Relaxed structures from a DFT study of O on C's site at the Si core of the 90° Shockley partial in SiC (F-43m)

They can include metastable forms and reference structures, such as a clean host or a free molecule. Learned potentials proposed many of the starting structures, and made any amorphous part.

The defect in the dipole's cell (C287OSi288), relaxed in r2SCAN:
576
Lattice="15.0888 -15.1411 0.0158 16.9147 15.1411 -0.0209 0 0 12.3218" pbc="T T T"
Si 17.464 -12.288 0.012
C 12.056 -10.41 0.017
Si 13.838 -9.774 0.014
C 8.441 -7.877 0.028
C 13.822 -7.878 0.013
Si 15.608 -7.253 0.008
Si 10.233 -7.22 0.026
C 15.641 -5.361 0.008
C 20.927 -5.386 0.003
C 10.252 -5.291 0.032
Si 22.699 -4.787 0.019
Si 6.597 -4.691 0.027
Si 12.075 -4.696 0.021
Si 17.43 -4.736 0.002
C 22.751 -2.902 0.021
C 27.843 -2.912 0.007
C 6.52 -2.798 0.026
C 12.169 -2.799 0.024
Si 2.864 -2.2 0.016
Si 14.023 -2.187 0.008
C 2.611 -0.311 0.031
Si 0.809 0.321 0.005
Si 6.04 0.364 0.021
C 27.27 2.16 0.008
Si 29.046 2.833 -0.002
C 18.16 4.735 -0.002
C 23.552 4.682 0.032
C 12.881 4.783 -0.004
Si 25.353 5.335 0.011
Si 14.641 5.39 -0.003
Si 19.955 5.355 0.005
C 14.64 7.264 0.003
C 19.967 7.253 0.005
Si 11.105 7.862 0.013
Si 16.403 7.893 -0.001
Si 21.756 7.887 0.014
C 11.08 9.722 0.043
C 16.36 9.778 -0.003
C 21.727 9.789 0.006
Si 12.826 10.361 0.004
Si 18.123 10.409 -0.004
C 18.022 12.297 -0.012
Si 14.468 12.911 -0.016
Si 10.978 0.53 0.068
Si 23.548 2.757 0.066
Si 24.521 -2.322 0.169
C 25.055 -0.499 0.605
Si 8.901 0.639 0.988
C 26.589 -0.491 1.317
C 8.476 2.372 1.409
C 13.055 -12.933 1.55
C 20.038 -10.375 1.529
Si 16.509 -9.773 1.548
C 16.492 -7.885 1.546
C 21.78 -7.891 1.536
Si 18.263 -7.255 1.542
Si 23.547 -7.293 1.545
C 18.291 -5.372 1.542
Si 20.066 -4.758 1.543
Si 14.766 -4.726 1.549
C 20.148 -2.873 1.537
C 14.871 -2.831 1.549
Si 16.693 -2.203 1.538
C 22.172 -0.384 1.488
C 16.938 -0.317 1.522
Si 18.764 0.31 1.495
Si 30.174 0.314 1.514
Si 13.525 0.351 1.542
C 3.269 2.223 1.533
C 13.672 2.241 1.529
C 18.966 2.198 1.525
Si 20.8 2.803 1.533
Si 4.995 2.895 1.517
Si 15.446 2.861 1.531
Si 10.235 2.999 1.496
C 15.506 4.746 1.537
C 20.849 4.707 1.544
C 26.245 4.669 1.545
C 10.233 4.83 1.521
Si 6.705 5.39 1.507
Si 12.005 5.405 1.534
Si 17.282 5.371 1.538
C 17.29 7.261 1.54
Si 13.752 7.885 1.544
Si 19.068 7.887 1.543
C 13.713 9.758 1.547
C 19.03 9.781 1.54
Si 15.461 10.4 1.537
Si 20.807 10.417 1.545
C 15.367 12.284 1.526
Si 17.105 12.931 1.527
C 16.887 14.822 1.521
Si 14.818 -12.295 1.553
C 14.74 -10.404 1.552
Si 11.132 -9.798 1.559
C 11.127 -7.879 1.559
Si 7.542 -7.23 1.57
Si 12.927 -7.247 1.555
C 23.541 -5.445 1.556
C 7.535 -5.297 1.568
C 12.959 -5.343 1.557
Si 25.289 -4.836 1.623
Si 9.338 -4.611 1.566
C 3.801 -2.827 1.562
C 9.34 -2.621 1.57
Si 21.923 -2.274 1.552
Si 26.963 -2.327 1.555
Si 5.579 -2.173 1.582
Si 11.301 -2.115 1.558
C 5.317 -0.28 1.6
C 11.77 -0.258 1.564
Si 3.475 0.334 1.563
Si 26.271 2.729 1.555
Si 22.656 5.327 1.571
C 22.665 7.248 1.557
C 11.994 7.261 1.55
C 25.261 -2.993 1.714
C 24.386 2.107 1.658
Si 23.92 0.232 1.869
O 9.363 0.221 2.616
C 29.278 -0.334 3.013
Si 21.341 0.266 3.017
Si 27.402 0.267 2.965
Si 10.984 0.51 3.028
C 11.084 2.336 3.037
Si 7.617 2.892 3.01
C 7.596 4.767 3.037
C 15.719 -12.927 3.091
Si 17.472 -12.291 3.092
C 12.051 -10.419 3.094
C 17.399 -10.406 3.086
Si 13.835 -9.78 3.091
Si 19.155 -9.768 3.078
C 8.439 -7.886 3.106
C 13.822 -7.883 3.091
C 19.134 -7.894 3.08
Si 15.607 -7.255 3.086
Si 20.898 -7.282 3.077
Si 10.231 -7.226 3.096
C 15.642 -5.364 3.086
C 20.903 -5.423 3.082
C 10.247 -5.296 3.095
Si 22.668 -4.848 3.089
Si 6.604 -4.688 3.112
Si 12.069 -4.695 3.096
Si 17.429 -4.737 3.082
C 22.674 -3.022 3.087
C 27.845 -2.9 3.102
C 6.529 -2.786 3.123
C 12.148 -2.791 3.103
C 17.531 -2.849 3.078
Si 2.856 -2.206 3.098
Si 14.013 -2.186 3.091
Si 19.324 -2.227 3.074
C 2.624 -0.313 3.09
C 14.293 -0.3 3.102
C 19.547 -0.338 3.054
Si 0.824 0.322 3.074
Si 16.108 0.327 3.081
C 16.293 2.214 3.073
C 21.661 2.154 3.096
C 27.245 2.165 3.068
C 5.849 2.322 3.057
Si 18.093 2.839 3.071
Si 29.035 2.822 3.064
Si 12.839 2.911 3.064
C 18.16 4.731 3.077
C 23.547 4.678 3.133
C 12.87 4.773 3.074
Si 25.352 5.327 3.093
Si 9.347 5.398 3.067
Si 14.635 5.384 3.077
Si 19.955 5.35 3.084
C 19.966 7.249 3.083
C 9.339 7.252 3.077
C 14.635 7.259 3.082
Si 11.107 7.851 3.098
Si 16.399 7.889 3.081
Si 21.756 7.884 3.093
C 11.088 9.703 3.127
C 16.356 9.774 3.078
C 21.728 9.788 3.087
Si 12.824 10.362 3.093
Si 18.118 10.405 3.078
C 18.016 12.293 3.069
Si 14.462 12.919 3.058
Si 8.371 -2.13 3.224
Si 6.045 0.47 3.169
Si 23.535 2.756 3.187
Si 24.354 -2.348 3.266
C 23.843 -0.515 3.731
Si 8.15 0.19 4.113
C 22.304 -0.505 4.403
C 26.733 -0.379 4.549
C 8.488 2.174 4.502
C 13.041 -12.936 4.625
Si 14.812 -12.3 4.629
C 14.736 -10.408 4.631
C 20.039 -10.379 4.621
Si 11.149 -9.779 4.636
Si 16.506 -9.776 4.626
C 11.137 -7.871 4.634
C 16.488 -7.888 4.626
C 21.782 -7.895 4.614
Si 18.259 -7.26 4.62
Si 23.547 -7.288 4.632
Si 12.931 -7.244 4.631
C 18.285 -5.379 4.622
C 23.542 -5.432 4.641
C 7.534 -5.324 4.649
C 12.964 -5.345 4.628
Si 20.059 -4.772 4.619
Si 14.769 -4.728 4.625
C 20.133 -2.897 4.618
C 3.78 -2.847 4.641
C 14.877 -2.837 4.622
Si 21.904 -2.331 4.609
Si 26.957 -2.271 4.632
Si 5.542 -2.182 4.647
Si 11.252 -2.154 4.647
Si 16.693 -2.205 4.618
C 16.937 -0.319 4.615
C 11.5 -0.247 4.642
Si 3.441 0.327 4.639
Si 18.743 0.313 4.6
Si 30.153 0.311 4.573
Si 13.431 0.356 4.63
C 3.267 2.221 4.617
C 13.646 2.235 4.611
C 18.952 2.202 4.615
Si 20.778 2.815 4.621
Si 26.341 2.807 4.641
Si 4.999 2.889 4.609
Si 10.2 2.892 4.584
Si 15.434 2.853 4.613
C 15.498 4.74 4.617
C 20.84 4.714 4.629
C 26.28 4.711 4.628
C 10.22 4.763 4.599
Si 6.71 5.379 4.581
Si 11.988 5.376 4.619
Si 17.278 5.365 4.618
C 11.986 7.24 4.634
C 22.658 7.246 4.638
C 17.286 7.254 4.621
Si 13.747 7.872 4.625
Si 19.065 7.88 4.623
C 13.712 9.745 4.627
C 19.024 9.772 4.62
Si 15.458 10.398 4.617
Si 20.799 10.405 4.625
C 15.364 12.288 4.605
Si 17.105 12.931 4.607
C 16.888 14.824 4.587
Si 7.537 -7.244 4.65
Si 25.298 -4.826 4.682
Si 9.353 -4.685 4.657
C 25.275 -2.974 4.739
C 9.379 -2.789 4.69
C 5.198 -0.302 4.658
C 24.559 2.14 4.742
Si 22.647 5.333 4.654
Si 24.988 0.258 4.954
C 7.828 -0.328 5.996
Si 21.514 0.257 6.047
Si 19.334 -2.224 6.149
C 14.277 -0.308 6.147
C 19.634 -0.341 6.098
C 29.36 -0.337 6.129
Si 16.089 0.326 6.142
Si 27.567 0.265 6.083
C 5.89 2.235 6.132
C 21.693 2.154 6.137
C 11.082 2.351 6.142
Si 7.621 2.871 6.054
C 7.595 4.75 6.103
Si 9.348 5.379 6.135
Si 14.467 12.909 6.146
C 15.715 -12.927 6.17
Si 17.468 -12.29 6.168
C 12.055 -10.412 6.178
C 17.399 -10.402 6.165
Si 13.837 -9.776 6.174
Si 19.155 -9.753 6.154
C 8.44 -7.889 6.19
C 13.821 -7.879 6.173
C 19.139 -7.877 6.158
Si 15.606 -7.254 6.168
Si 20.909 -7.265 6.153
Si 10.239 -7.248 6.182
C 15.64 -5.362 6.167
C 20.926 -5.389 6.162
C 10.267 -5.346 6.179
Si 22.698 -4.79 6.179
Si 6.59 -4.712 6.187
Si 12.077 -4.712 6.169
Si 17.429 -4.736 6.162
C 22.75 -2.903 6.182
C 27.842 -2.915 6.169
C 6.508 -2.827 6.187
C 12.174 -2.811 6.157
C 17.534 -2.846 6.158
Si 2.863 -2.203 6.182
Si 8.309 -2.166 6.158
Si 14.018 -2.195 6.158
C 2.627 -0.313 6.187
Si 0.818 0.321 6.163
Si 6.079 0.342 6.163
C 16.282 2.213 6.154
C 27.27 2.159 6.169
Si 18.084 2.842 6.153
Si 23.546 2.754 6.228
Si 29.046 2.832 6.158
Si 12.83 2.906 6.154
C 18.155 4.732 6.16
C 23.55 4.677 6.194
C 12.871 4.77 6.16
Si 25.352 5.328 6.173
Si 14.633 5.382 6.159
Si 19.951 5.351 6.167
C 9.34 7.236 6.151
C 19.963 7.247 6.167
C 14.635 7.258 6.165
Si 11.102 7.852 6.176
Si 16.399 7.889 6.161
Si 21.751 7.879 6.175
C 11.078 9.715 6.206
C 16.357 9.775 6.159
C 21.72 9.777 6.168
Si 12.824 10.357 6.166
Si 18.12 10.407 6.159
C 18.021 12.297 6.154
Si 24.52 -2.324 6.33
Si 10.894 0.513 6.284
C 25.055 -0.5 6.766
Si 8.806 0.497 7.33
C 26.589 -0.492 7.478
C 22.171 -0.384 7.648
C 8.459 2.312 7.617
Si 6.707 5.381 7.647
C 13.055 -12.932 7.71
Si 14.819 -12.294 7.712
C 14.74 -10.404 7.712
C 20.038 -10.377 7.681
Si 11.132 -9.803 7.722
Si 16.509 -9.773 7.706
C 11.129 -7.888 7.724
C 16.49 -7.885 7.706
C 21.78 -7.896 7.686
Si 18.262 -7.255 7.7
Si 23.546 -7.297 7.702
Si 7.543 -7.235 7.731
Si 12.926 -7.25 7.716
C 18.289 -5.372 7.701
C 23.54 -5.448 7.715
C 7.545 -5.305 7.725
C 12.959 -5.345 7.715
Si 20.065 -4.758 7.701
Si 9.364 -4.672 7.696
Si 14.766 -4.727 7.708
C 20.146 -2.873 7.697
C 3.817 -2.818 7.727
C 14.87 -2.832 7.704
C 9.407 -2.75 7.657
Si 21.922 -2.274 7.712
Si 26.962 -2.328 7.716
Si 5.604 -2.151 7.74
Si 11.327 -2.15 7.695
Si 16.691 -2.205 7.695
C 11.752 -0.296 7.727
C 16.934 -0.318 7.677
Si 3.487 0.338 7.722
Si 13.496 0.333 7.708
Si 18.762 0.309 7.653
Si 30.176 0.314 7.673
C 3.269 2.224 7.69
C 13.653 2.224 7.693
C 18.965 2.197 7.685
Si 26.271 2.728 7.717
Si 20.799 2.802 7.693
Si 4.996 2.892 7.663
Si 10.205 2.948 7.673
Si 15.431 2.853 7.696
C 15.498 4.739 7.699
C 20.848 4.707 7.705
C 26.245 4.666 7.707
C 10.224 4.796 7.69
Si 22.656 5.326 7.733
Si 11.991 5.384 7.699
Si 17.278 5.369 7.7
C 11.989 7.246 7.713
C 22.666 7.248 7.718
C 17.289 7.259 7.702
Si 13.747 7.876 7.706
Si 19.07 7.889 7.704
C 13.71 9.752 7.709
C 19.035 9.785 7.702
Si 15.459 10.397 7.699
Si 20.815 10.427 7.705
C 15.366 12.282 7.688
Si 17.104 12.931 7.689
C 16.89 14.822 7.679
Si 25.288 -4.838 7.783
C 5.338 -0.263 7.767
C 24.386 2.106 7.819
C 25.26 -2.995 7.874
Si 23.92 0.232 8.03
C 9.102 -0.277 9.066
Si 27.402 0.267 9.126
Si 17.471 -12.289 9.249
C 17.399 -10.404 9.245
Si 19.155 -9.766 9.233
C 19.133 -7.893 9.238
Si 15.606 -7.254 9.248
Si 20.897 -7.279 9.229
C 15.64 -5.362 9.248
C 20.903 -5.421 9.239
Si 22.667 -4.846 9.247
Si 17.428 -4.737 9.242
C 22.673 -3.02 9.247
C 17.529 -2.848 9.238
Si 14.019 -2.187 9.25
Si 19.322 -2.227 9.235
Si 8.598 -2.104 9.217
C 2.624 -0.308 9.248
C 19.546 -0.338 9.212
C 29.278 -0.333 9.173
Si 0.824 0.323 9.232
Si 16.11 0.326 9.236
Si 21.341 0.267 9.177
Si 10.873 0.354 9.234
C 11.024 2.244 9.209
C 16.294 2.214 9.231
C 27.246 2.166 9.229
C 5.83 2.347 9.223
Si 18.094 2.842 9.23
Si 29.035 2.823 9.226
Si 7.585 2.947 9.157
Si 12.799 2.862 9.227
C 12.851 4.741 9.238
C 18.163 4.736 9.237
C 7.585 4.8 9.191
Si 9.345 5.403 9.222
Si 14.623 5.367 9.238
Si 19.96 5.358 9.244
C 14.629 7.248 9.244
C 9.338 7.255 9.236
C 19.977 7.264 9.244
Si 16.396 7.885 9.242
C 16.357 9.772 9.239
C 21.759 9.828 9.246
Si 18.121 10.407 9.239
C 18.021 12.296 9.231
Si 14.462 12.919 9.219
C 15.719 -12.926 9.25
C 12.052 -10.418 9.259
Si 13.835 -9.778 9.253
C 8.441 -7.884 9.269
C 13.821 -7.881 9.255
Si 10.234 -7.228 9.262
C 10.252 -5.3 9.26
Si 12.074 -4.698 9.259
Si 6.649 -4.638 9.268
C 27.845 -2.9 9.263
C 12.159 -2.799 9.264
C 6.642 -2.67 9.269
Si 2.863 -2.2 9.256
C 14.305 -0.304 9.255
C 21.662 2.155 9.256
Si 23.536 2.757 9.348
C 23.548 4.68 9.294
Si 25.354 5.329 9.255
Si 11.107 7.851 9.258
Si 21.771 7.904 9.252
C 11.088 9.703 9.287
Si 12.824 10.362 9.254
Si 24.354 -2.347 9.426
Si 6.012 0.495 9.37
C 23.843 -0.513 9.892
Si 8.105 0.516 10.407
C 22.303 -0.504 10.564
C 26.733 -0.378 10.71
Si 30.153 0.312 10.733
C 8.447 2.327 10.698
Si 10.204 2.917 10.741
Si 6.699 5.408 10.738
C 16.887 14.825 10.746
C 13.041 -12.936 10.787
Si 14.812 -12.299 10.79
C 14.737 -10.407 10.793
C 20.033 -10.366 10.784
Si 11.149 -9.773 10.801
Si 16.508 -9.775 10.788
C 11.136 -7.861 10.804
C 16.489 -7.887 10.788
C 21.778 -7.876 10.771
Si 18.261 -7.259 10.78
Si 23.546 -7.278 10.79
Si 7.543 -7.228 10.809
Si 12.931 -7.239 10.797
C 18.286 -5.379 10.783
C 23.542 -5.425 10.8
C 7.546 -5.296 10.81
C 12.962 -5.34 10.798
Si 20.06 -4.772 10.78
Si 25.299 -4.822 10.841
Si 14.768 -4.725 10.79
Si 9.357 -4.649 10.813
C 20.133 -2.897 10.778
C 3.804 -2.832 10.794
C 14.875 -2.835 10.788
C 9.396 -2.716 10.827
Si 21.904 -2.331 10.77
Si 26.957 -2.269 10.793
Si 16.693 -2.203 10.781
Si 5.572 -2.146 10.802
Si 11.292 -2.143 10.821
C 5.165 -0.282 10.842
C 11.615 -0.261 10.821
C 16.942 -0.318 10.775
Si 3.418 0.332 10.807
Si 13.461 0.348 10.788
Si 18.745 0.314 10.759
C 3.258 2.227 10.781
C 13.654 2.23 10.769
C 18.955 2.204 10.774
Si 20.781 2.819 10.781
Si 26.342 2.81 10.802
Si 4.982 2.907 10.774
Si 15.437 2.853 10.769
C 15.501 4.74 10.777
C 20.843 4.72 10.789
C 26.281 4.714 10.79
C 10.22 4.779 10.758
Si 22.65 5.341 10.814
Si 11.989 5.38 10.778
Si 17.281 5.368 10.778
C 11.988 7.243 10.794
C 17.291 7.258 10.781
C 22.665 7.259 10.798
Si 13.748 7.873 10.785
Si 19.071 7.887 10.784
C 13.714 9.746 10.787
C 19.034 9.78 10.779
Si 15.459 10.399 10.777
Si 20.812 10.421 10.783
C 15.365 12.289 10.765
Si 17.105 12.932 10.766
C 25.275 -2.971 10.899
C 24.56 2.142 10.903
Si 24.988 0.26 11.114
C 7.817 -0.264 12.148
Si 21.515 0.258 12.208
Si 27.567 0.266 12.244
Si 7.583 2.968 12.233
C 15.712 -12.926 12.333
C 17.399 -10.4 12.329
Si 19.153 -9.748 12.321
C 19.139 -7.874 12.322
Si 20.909 -7.26 12.319
C 17.535 -2.845 12.321
Si 19.335 -2.224 12.311
Si 8.31 -2.112 12.314
C 14.305 -0.304 12.315
C 19.635 -0.34 12.26
C 29.361 -0.336 12.289
Si 16.103 0.328 12.306
C 16.291 2.216 12.312
C 21.694 2.156 12.298
C 5.88 2.26 12.3
C 11.107 2.379 12.291
Si 18.09 2.844 12.312
Si 12.854 2.922 12.306
C 7.579 4.811 12.27
Si 9.347 5.404 12.293
C 9.341 7.254 12.31
